Calculated properties

DFT (r2SCAN) run on Ni6Sb (space group R-3m) finished: optical dielectric constant (real part, 633 nm) = -4.6, ε2 at 633 nm = 17
DFT (r2SCAN) run on Rh2PdGe2 (space group P4/mbm, tetragonal) finished: optical dielectric constant (real part, 633 nm) = -2.2, ε2 at 633 nm = 12
DFT (r2SCAN) run on Ca3Mg2 (space group Fdd2, orthorhombic) finished: optical dielectric constant (real part, 633 nm) = -11, ε2 at 633 nm = 4.6
DFT (r2SCAN) run on BaNi2In2 (space group C2/m, monoclinic) finished: optical dielectric constant (real part, 633 nm) = -6.1, ε2 at 633 nm = 15